First-principles data

Compound	Symmetry	Case	Theory	Remark	Solute-vacancy binding energy (positive if they attract) [eV]
ZrSi2	Cmcm	Au migration by the vacancy mechanism, on Si's site, paired with a vacancy of Si, axes c < a < b	optB86b-vdW on r2SCAN geometries	not checked against measurements	-0.20